Calculated properties

magnesium cadmium oxide (MgCdO₂) (P4/mmm) by GGA-PBE (remark: doubtful: it includes the strain energy of another functional's geometry) -> mixing energy relative to MgO and CdO in the Fm3̄m structure 133.9 meV per atom